DFT results

Formula  Space group  Case  Method  Remark  Result
CdI2-type HfSe2  -  nanosheet, 3-layer slab  DFT (LDA)  -  cleavage energy 0.24 J/m²
Sc3GaN4  C2/m  -  DFT (PBEsol)  doubtful: it relaxed to a cell whose proportions differ from the given one's by over 8%  volume 10.8 Å³ per atom
(10-10) RhCo surface  P63/mmc, #194  thickness t = 6.8 Å  DFT (PBEsol)  -  density of states within about 0.2 eV of the Fermi level 1.572 states/eV per atom; spin polarisation near the Fermi level -29.84 %; largest spin moment on one atom 1.907 μB
MnCoAlIn  Imma, #74  -  DFT (PBE)  -  formation energy 0.02 eV per atom
TaNbAsP  Imm2, #44  -  DFT (PBE)  without LO-TO splitting  highest zone-center phonon frequency 372 cm⁻¹
(100) orthorhombic PtGe surface  -  thickness t = 5.7 Å  DFT (PBEsol)  -  mean distance to the nearest neighbour 2.470 Å; distance between the film's outermost nuclei 4.791 Å; shortest distance between two atoms 2.466 Å
(010) ordered Si0.5Ge0.5 surface  Imm2, #44  H-terminated 12.9 Å slab  hybrid DFT (HSE06)  -  computed smallest direct gap 1.339 eV
monoclinic Ba2BiTaO6  -  -  DFT (PBE)  -  formation energy -2.52 eV per atom
CdSnO3  R32  -  SevenNet-0 (machine-learned potential)  -  formation energy -1.43 eV per atom
InGaAl2O6  R3  Sn substituting for Al (site 2 of 2), 1 in 8  DFT (PBEsol)  -  substitution energy 5.61 eV
GeTiO3  R-3, #148  nanosheet, 2-layer slab  vdW-DF-cx  -  computed band gap 1.49 eV
Mg4HfN4  P-43m  neutral N interstitial, 36-atom cell, from the pure elements  DFT (PBEsol)  -  formation energy 1.62 eV
AgPb  Pm-3m, #221  -  PET-OMat-S (machine-learned potential)  -  volume 24.5 Å³ per atom
LiH  Fm-3m  (001) surface, 4.0 Å film  RPBE  -  surface energy 0.24 J/m²
InSbTe3  C2/m, #12  -  DFT (LDA)  doubtful  density of states within about 0.2 eV of the Fermi level 0.237 states/eV per atom
In3GaSe3S  Pm  sheet, 1 layer  HSE06@PBE  -  ionization potential 6.44 eV
(11-20) ZnHgSeTe surface  R3m, #160  thickness t = 4.3 Å  DFT (PBEsol)  -  surface energy 0.14 J/m²
AlIn2GaTe4  I222, #23  -  DFT (PBEsol)  -  volume 28.1 Å³ per atom
(10-10) Mn3Ni6InGa2 surface  P-3m1, #164  thickness t = 3.6 Å  DFT (PBE)  -  work function 4.14 eV
MgCd3S2Te2  R3m  -  PET-OMAD-S (machine-learned potential)  -  bulk modulus 47 GPa
CdGeI6  P312, #149  -  PBE+D3  doubtful: it includes the strain energy of another functional's geometry  formation energy -0.53 eV per atom
HfNbSnS6  P3m1, #156  Zr-on-Hf substitution (Zr_{Hf}), 1 out of 4  r2SCAN+D3(BJ)  -  density of states within about 0.4 eV of the Fermi level 0.243 states/eV per atom
ZrAs  Fm-3m  neutral Zr vacancy, 32-atom cell  DFT (LDA)  -  mean outward shift of the defect site's first shell of neighbours -0.108 Å; largest shift of a host atom 0.108 Å
WMoSi4  C2/m  (100) surface, 15.7 Å film  optB88-vdW  -  density of states within about 0.2 eV of the Fermi level 0.288 states/eV per atom
C54 TiGe2  Fddd  (001) surface, 13.2 Å film  DFT (r2SCAN)  doubtful: it includes the strain energy of another functional's geometry  surface energy 1.66 J/m²
(10-10) WC surface  P63/mmc, #194  thickness t = 7.6 Å  DFT (PBE)  -  density of states within about 0.2 eV of the Fermi level 0.332 states/eV per atom
ordered InAs0.75Sb0.25  Cm, #8  neutral Sb-on-As antisite defect (Sb_{As}) (site 2 of 4), 32-site supercell  DFT (r2SCAN)  -  mean outward shift of the defect site's first shell of neighbours 0.121 Å; largest shift of a host atom 0.160 Å
LuRbSe$_{2}$  R$\bar{3}$m  potassium incorporated on the rubidium sublattice, 1 in 7  DFT (PBE)  -  lattice constant a 4.161 Å; lattice constant c 23.82 Å; mean distance from the doped site to its 6 nearest neighbours 3.404 Å; change in volume per atom -0.671 %
(0001) Fe2S3 surface  R-3c, #167  thickness t = 6.9 Å  DFT (PBEsol)  doubtful  computed band gap 0.00 eV
Nb4C3Si  P63/mmc  Sb substituting for Si, 16.7% Sb  DFT (LDA)  -  density of states within about 0.4 eV of the Fermi level 0.424 states/eV per atom
Ga4PAs3  Cm  (010) surface, 6.0 Å film  DFT (LDA)  -  electron affinity 4.91 eV
L21 TiRu2Al  -  -  DFT (PBE)  -  density of states within about 0.2 eV of the Fermi level 0.880 states/eV per atom; mean Fermi velocity 3.371 10⁵ m/s